First-principles data

| compound | symmetry | case | method | result |
|---|---|---|---|---|
| Ba2MgIn3 | Cm | - | PBEsol+D3(BJ) | DOS within ~0.2 eV of E_F 0.555 states/eV per atom |
| GaInSTe₂ | Cc | -0.5% biaxial strain in the (001) plane | LDA | strain energy per atom 0.313 meV/atom; mean in-plane normal stress in the tension-positive convention -0.377 GPa |
| BiCaBaAsO₆ | R3 | - | MACE-MPA-0+D3(BJ) (machine-learned potential) | atomic volume 14.1 Å³/atom |
| Sr3Li2Mg2P4 | P-3m1 | - | HSE06 | incompressibility 52 GPa |
| K2HfF4BrCl | Cm | at 6 GPa | N12-SX | calculated minimum direct energy gap 6.476 eV |
| Nb₅Ti | Cmmm | at 7.5 GPa | r2SCAN | DOS within ~0.2 eV of E_F 1.414 states/eV per atom |
| BiSbIn₂O₆ | R3 | - | PBEsol | static k value 21.8 |
| CoTa₄Si | I422 | +1.6% uniaxial strain along [110] | SG4 | DOS within ~0.2 eV of E_F 0.911 states/eV per atom; strain energy per atom 3.778 meV/atom; uniaxial normal stress (compression negative) 4.790 GPa |